At the PBEsol level, Pb$_{3}$Sn$_{3}$S$_{4}$Se$_{2}$ [P$\bar{1}$] shows a calculated energy of the lowest unoccupied state relative to the highest occupied state of 0.000 eV.

At the r2SCAN+rVV10 level, the $\mathrm{V_{W}}$ (q = 0) defect (6-fold site) in YAgW$_{2}$O$_{8}$ [C2/m] (24-atom simulation cell) shows a calculated energy of the lowest unoccupied state relative to the highest occupied state of 0.561 eV.